Calculated properties

r²SCAN+rVV10 run on R-3m Sb2Te3(0001) on a P-3m1 MgAl2C2(0001) substrate finished: work of separation = 0.482 J m-2, shortest interfacial contact distance = 2.92 Å, potential step due to the interface dipole = 0.717 eV